Computed values

formula, space group, case, theory, remark, result
Cl diffusion along the coherent interface of Rh(111) with Ru(0001), -, "1:1 interface supercell, azimuthal rotation 0°, misfit strain of -0.6% and -0.6% taken up by Ru", RPBE, the same calculation in r2SCAN missed its lab check; an idealized interface, "activation energy including any defect formation (along [-101]) 2.52 eV; activation energy including any defect formation (along [1-21]) 2.52 eV; activation energy in the easiest direction minus the bulk's -0.07 eV; activation energy in the easiest direction minus the bulk's, plus the segregation energy -0.20 eV"
ordered In0.25Al0.75P, "P-43m, No. 215", "tungsten in an interstitial position, chemically ordered alloy", DFT-HSE06, a lower state may be missing; this method missed its lab check on levels, zero phonon line (hole capture at charge 0) 1.33 eV; relaxation energy (hole capture at charge 0) 0.17 eV; mean phonon energy (hole capture at charge 0) 42 meV; lower bound on the Huang Rhys factor (hole capture at charge 0) 4.0; classical barrier to nonradiative capture (hole capture at charge 0) 2.00 eV; emission peak if radiative (hole capture at charge 0) 1.16 eV
monoclinic hafnia, -, "complex of a niobium dopant on a hafnium site and a lutetium dopant on a hafnium site, charge +1, spin 1/2, about C1 symmetry, nucleus: O with 3 Hf at 2.06 to 2.16 Å, 2.65 Å from the atom with the most spin", r2SCAN on HSE06 geometries, "the sign means little, as η is near 1", quadrupole coupling eQVzz/h of ¹⁷O 1.16 MHz
a perfect crystal of fcc Cu, -, "pulled normal to (55-1) at 0 K with the lateral lattice held and no shear, in its smallest cell, which allows no slip", DFT-r2SCAN, -, "mean lateral stress (at the highest normal stress, tension positive) 15.5 GPa"
Ti3SiC2, P63/mmc, Ag migration by the interstitial mechanism, DFT-r2SCAN, -, Bader charge of Ag (at the transition state) -1.05 e; magnetic moment of Ag (at the transition state) 0 μB; relaxation volume (at the transition state) 16.2 Å³; shortest Ag-Si distance (at the transition state) 2.35 Å; shortest Ag-Ti distance (at the transition state) 2.65 Å
amorphous Ga-Zn-O with Ga:Zn = 1:1, -, "O atom (bonded to 1 Ga and 3 Zn at 1.84 to 2.32 Å), non-defective cell, melt-quench realization 4", DFT-r2SCAN, such values missed their lab check; a learned potential made the glass, quadrupole coupling C_Q of ¹⁷O 3.71 MHz; field-gradient asymmetry η 0.57
rutile GeO2, P42/mnm, "Si on Ge's site next to a vacancy of O, charge +1, spin 1/2, about C2v symmetry, nucleus: Ge with 5 O at 1.83 to 1.90 Å, with the most spin, mean of 2 alike", DD-PBE0 on HSE06 geometries, this charge is never the stable one, quadrupole coupling eQVzz/h of ⁷³Ge 18.4 MHz; net spin on the atom (in its Voronoi cell) 0.234 electrons
low-density amorphous InGaZnO4 (5.24 g/cm³), -, "O atom (bonded to 2 Ga and 2 Zn; 3.78 Å from the defect) at an O vacancy with one H 2.5 Å away (charge -1; as H on metal; the missing O was bonded to 2 In and 2 Zn; the metals nearest to the vacant site are In at 1.7 Å, Zn at 1.8 Å, In at 2.1 Å, Zn at 2.3 Å and Ga at 3.4 Å)", LAK on r2SCAN geometries, "such values missed their lab check; a learned potential made the glass; it may ionize in a larger cell; metals trap two of the electrons, and in HSE06 such forms are almost never as stable as charge +1", quadrupole coupling C_Q of ¹⁷O -2.84 MHz
I loss from adsorbed SiH2I2 to give SiH2I* and I* on the Ni/Si termination of NiSi(111) after preadsorption of 2.6 PF3/nm², -, supercell area of 1.16 nm², harmonic transition-state theory on RPBE//rev-vdW-DF2, "the layer rearranges into a higher form than its reference, and a lower one may exist; any barrier to entering the layer is left out", "log10 of the reaction probability per collision from the gas (300 °C, if the layer doesn't block it) -15.6"
ruthenium, "P6_3/mmc, No. 194", "ordered alloy with P substituting for 1 of 16 Ru atoms, neutral Ru15P cell of symmetry Pm, in tension along [0001], other stresses relaxed", DFT-r2SCAN, "run without spin, though a magnetic state lies lower at the highest stress; the cell distorts with no load, and only one orientation of that was followed", volume change (at 1% tensile strain) 0.5 %; volume change (at 2.5% tensile strain) 1.3 %; volume change (at 5% tensile strain) 2.8 %; volume change (at 7.5% tensile strain) 4.5 %; volume change (at 8.8% tensile strain) 5.3 %; volume change (at 10% tensile strain) 6.1 %
"TiSi2(001) (Strukturbericht C54, clean surface)", -, "surface Ti atom (bonded to 7 Si, and to N of the adsorbate; 0.2 Å above the adsorbate-free surface's top heavy atom) beside intact adsorbed ZrCp(NMe2)3, θ = 0.64 nm⁻²", r2SCAN+rVV10, "the thin slab distorts; the surface is metastable, as it has a lower form; at best metastable, as a reacted form is lower", shortest bond length Ti-Si 2.60 Å; longest bond length Ti-Si 2.92 Å; bond length Ti-N (to the adsorbate) 2.21 Å
diffusion of the pair of substitutional S and a vacancy on Ru sites along the coincidence interface of RuAl(110) with Si-terminated 3C-SiC(111), -, "13:20 supercell match, relative rotation 16.1°, with the strain (0.8% and -1.3%) applied to SiC", RPBE, "the same calculation in r2SCAN missed its lab check; an idealized interface; the defect's lowest form includes an antisite, and might come apart; a path might leave an antisite behind", "migration barrier in the easiest direction minus the bulk's 1.40 eV; migration barrier in the easiest direction minus the bulk's, plus the segregation energy -0.07 eV"
(101) surface of α-cristobalite SiO2 with a single-silanol density of 4.9 nm⁻², -, "C atom (in C6H18SbSi2Zn; bonded to 3 H and Si; one of 6 alike) of the adsorbed product of the step O-ZnCl* + Sb(SiMe3)3 → O-Zn(Sb(SiMe3)2)* + SiMe3Cl (earlier: ZnCl2 binds at O-H and loses Cl as HCl), θ = 0.61 nm⁻²", r2SCAN on r2SCAN+rVV10 geometries, "the product may have lower forms; less sure, as electrons probably drifted into a level that the hole pulls down", "Bader charge of C (with the core hole, counting its charge) -1.37 e; adsorbate's gain of Bader electrons with the core hole (which overstates the charge transfer) 0.08"
trinickel silicide, "Pm-3m, No. 221", "vacancy-assisted lanthanum migration, replacing nickel, with a nickel-site vacancy as its partner", RPBE on r2SCAN geometries, the same calculation in r2SCAN missed its lab check; an upper bound, activation energy of diffusion at a fixed vacancy concentration 0.29 eV
interstitial O near the interface of HfO2/SiO2 on Si0.5Ge0.5(001) strained to Si, -, "0.8 Å into the amorphous SiO2 from interface 1, the upper (001) face of Si0.5Ge0.5 against SiO2, bonded to 2 Si at charge 0, bonded to 2 Si at charge -2", DFT-HSE06, one site in one model; its rebonding leaves an atom further out short of a bond; this method missed its lab check, isotropic Ge-73 hyperfine coupling of the atom with the most spin (charge state -1) -91.5 MHz
amorphous oxide with a metal composition of In:Ga:Zn = 4:1:1, -, "O atom (bonded to 3 In; 2.85 Å from the defect) at an O vacancy with one H 3.2 Å away (charge -1; as H on metal; the missing O was bonded to 2 In, 1 Ga and 1 Zn; the metals nearest to the vacant site are Ga at 1.5 Å, In at 1.9 Å, In at 2.1 Å, Ga at 3.7 Å and In at 3.8 Å)", DFT-r2SCAN, "not checked against measurements; a learned potential made the glass; it may ionize in a larger cell; metals trap two of the electrons, and in HSE06 such forms are almost never as stable as charge +1; includes a lasting rearrangement of the glass; without the cell's charged background, about 0.2 eV higher per unit of positive charge; with the core hole its sign may differ", initial-state O 1s binding-energy shift (relative to its element's mean in the defect-free film) -0.27 eV; initial-state O 1s binding-energy shift (relative to the same atom without the defect) -0.14 eV
Lu-doped orthorhombic Pbcn HfO2 with 6.25% of cation sites doped and charge-compensating O vacancies on 1.56% of O sites, -, "εxx = εyy = -2% referred to the polar phase's (001) plane, this phase's own lowest-energy orientation, one SQS realization, Hf30Lu2O63", r2SCAN+rVV10, -, effective coordination number of Lu 5.4; mean bond length of Lu 2.180 Å; effective coordination number of Hf 5.7; mean bond length of Hf 2.073 Å; effective coordination number of O 2.9; mean bond length of O 2.078 Å
amorphous In-Ga-Zn oxide (In:Ga:Zn = 3:2:1), -, "O atom (bonded to 2 In and 1 Ga; 3.55 Å from the defect) at an O vacancy (charge +2; the missing O was bonded to 2 In, 1 Ga and 1 Zn; nearest metals In at 2.4 Å, In at 2.5 Å, Ga at 2.6 Å, Zn at 2.9 Å and Zn at 3.0 Å)", DFT-r2SCAN, such values missed their lab check; a learned potential made the glass, quadrupole coupling C_Q of ¹⁷O 3.93 MHz; field-gradient asymmetry η 0.69
film of HfO2 on SiO2-covered Si(001), -, Hf atom (bonded to 6 O at 2.06 to 2.30 Å and 1 Hf at 3.82 Å; 2.0 Å from the defect's centre; 2.2 Å into the amorphous HfO2 from the SiO2/HfO2 interface nearest the channel's upper face) at an O vacancy (charge 0; 1.1 Å into the amorphous HfO2 from the SiO2/HfO2 interface nearest the channel's upper face) in a stack, DFT-HSE06, one small model of the interface, intrinsic-atomic-orbital (IAO) charge of Hf (ground state) 1.27 e
"Ge(110), with one H on each top Ge atom", -, "etch step (*Ge)(*GeH)2GeF + HF(g) + NH3(g) → (*GeH)2GeF2 + *GeH + NH3(g) (HF breaking the Ge-Ge back bond, with NH3 as the proton's relay), 1.36 nm² cell", r2SCAN+rVV10, not checked against measurements, "co-adsorption energy of both molecules before reaction (negative if bound) -1.08 eV; reaction energy (from the separated reactants to the separated products) -0.05 eV; reaction energy (from the separated reactants to the adsorbed products, before desorption) -0.33 eV; desorption energy of the gaseous product 0.28 eV"
"zinc and hafnium co-doped GaN, hexagonal BN-like polymorph with planarity enforced, 16.7% and 16.7% of cation sites respectively", -, "in-plane cell vectors of the wurtzite phase's (0001) plane scaled by +2% biaxial strain, one special quasi-random Ga32Zn8Hf8N48 cell", r2SCAN+rVV10, -, volume per cation site 23.06 Å³; c/a ratio 1.450; mean in-plane stress (positive if tensile) -7.9 GPa
gas-phase dissociative electron attachment e⁻ + TaCl3(NMe2) → TaCl3 + NMe2⁻, -, -, CCSD(T)//ωB97X-D3(BJ), not checked against measurements; a ground state's spin is unsure, thermochemical threshold energy at 0 K 3.31 eV
bcc Ta Σ3 (112)[1-10] symmetric tilt grain boundary containing Cu solute, -, area per solute atom of 0.80 nm², DFT-r2SCAN, not checked against measurements; the host has moments that may be an artifact, free-surface segregation energy from a substitutional site in bulk Ta (negative if bound) (solute at its most stable site on either fracture surface) -1.40 eV
"sphalerite-structure ZnO:(Li,Y) with 8.33 at.% Li and 8.33 at.% Y relative to all cations", -, "stress-free, Zn40Li4Y4O48 SQS supercell, one configuration", DFT-r2SCAN, not checked against measurements, lattice constant a 4.592 Å
regular Si–O bond in the interfacial region of SiO2 on 4H-SiC(11-20), -, "0.2 Å into the 4H-SiC from interface 1, total charge 0, reaction: Si-O + H2O → Si-OH + H-O", DFT-HSE06, one path at one site in one model; may include a change elsewhere in the stack; the products have a lower arrangement; not checked against measurements, reverse barrier 1.38 eV; reaction energy (final less initial state) 2.00 eV
the transition state of the gas-phase reaction Hf(CH3)2Cp2 + Si(CH3)(OSiH3)3 → Hf(CH3)3Cp + Si(OSiH3)3(cyclo[CHCHCHCHCH]), -, singlet path; second reactant: a molecular model of a methyl; surface modeled: a low-k organosilicate, ωB97X-D3(BJ), -, Si-C distance (forming bond) 1.89 Å; Si-C Mayer bond order (forming bond) 0.98
"missing Al atom with H added, near the boundary of amorphous Al2O3 on amorphous InGaZnO4", -, at a depth of 1.8 Å in amorphous Al2O3 from interface 1, DFT-HSE06, one site in one model; includes a wider rearrangement of the stack; the passivant doesn't stay bonded at the defect; its depth differs with its charge; not checked against measurements, passivation reaction energy (negative if exothermic) exchanging atoms with H2 molecules (Fermi level at mid-gap of amorphous InGaZnO4) -2.89 eV
"a single Sn adatom on 4H-SiC(0001), with one H on each top Si atom", -, -, transition-state theory on HSE06//r2SCAN+rVV10 with r2SCAN+rVV10's prefactor, the same calculation in r2SCAN+rVV10 missed its lab check on barriers, rate per path of hopping in the easiest direction (25 °C) 4.5e+09 s⁻¹; rate per path of hopping in the easiest direction (100 °C) 1.2e+10 s⁻¹
reaction Rh(C2H4)2(acac)* → Rh(C2H4)2* + acac* on Rh(111) precovered with 7.6 CO per nm², -, "1.57 nm² cell, acac: acetylacetonate", RPBE//rev-vdW-DF2, "the barrier may be far too high, as the path may not begin at the reactant's lowest pose; DFT didn't follow the whole path; the reactant is unbound in this method, so this means little", activation barrier from the adsorbed reactant 1.00 eV
interstitial H near the SiO2/Si(111) interface, -, "on the a-SiO2 side, 2.0 Å from interface 1, bonds: 1 O at charge +1, 1 Si at charge -1", HISS, one site in one model; its rebonding leaves an atom further out short of a bond; the defect moves or rebonds away from this site; the same calculation in HSE06 missed its lab check, transition level above valence band of Si (+1/0) 0.78 eV
antiferroelectric PZO, -, "bromine dopant on an oxygen site, 4f site, 2 × Zr at mean 2.05 Å", DFT-r2SCAN, -, "distance from the Br atom to its nearest neighbour, Zr (charge +1) 2.57 Å; displacement of the Br atom from the lattice site (charge +1) 0.14 Å; distance from the Br atom to its nearest neighbour, Zr (charge -1) 2.61 Å; displacement of the Br atom from the lattice site (charge -1) 0.14 Å"
"aqueous-phase rupture of the Ti–O linkage in Ti(OH)3-OTi(OH)3, a cluster mimicking TiO2, by HF2⁻ in the presence of NH4⁺", -, "1 M pre-complexed etchant, +3 explicit H2O, new metal-ligand bond forms first", PBE0-D3(BJ)/SMD//B3LYP-D4, "this method missed its lab check; includes the metal's uptake of water; the metal may hold too few waters; forms with a further bridge, which can be much lower, were left out", "Gibbs energy of the third intermediate relative to the separated reactants (with the bond whole and a new group other than water on the metal, 25 °C) -27.9 kJ/mol; Gibbs energy of the fourth transition state relative to the separated reactants (Ti-O breaks, 25 °C) -0.6 kJ/mol; Gibbs energy of the product complex relative to the separated reactants (25 °C) -12.7 kJ/mol"